Calculated properties

- HfWSi (Pnma), (101) surface, ending in HfSi over Hf: r²SCAN surface energy σ 2.56 J/m2
- monoclinic Sc₃SbSe₂(101̄) slab (#15), outermost layer Sc₃SbSe₂, subsurface Sc₃SbSe₂: r²SCAN surface energy σ 0.47 J/m2
- tetragonal Sc₅Te₄(100) slab (#87), outermost layer Te, subsurface Sc: r²SCAN+rVV10 surface energy σ 0.68 J/m2
- Ba4GaO (P21/m), (101) surface, ending in Ba over Ba and Ga: r²SCAN surface energy σ 0.36 J/m2
- triclinic C₇H₁₂Li₂O₁₁S(001) slab (#2), outermost layer 2 H, subsurface half a layer of H and 2 O: r²SCAN+rVV10 surface energy σ 0.29 J/m2
- orthorhombic ZnSn₂O₅(001) slab (#63), outermost layer half a layer of ZnO, subsurface O: r²SCAN surface energy σ 1.21 J/m2
- Cd2OSe (I-42d), (101) surface, ending in half a plane of Cd over Se: r²SCAN surface energy σ 0.54 J/m2
- cubic Mn₂CoAl(110) slab (#216), outermost layer Mn₂CoAl, subsurface Mn₂CoAl: r²SCAN surface energy σ 2.11 J/m2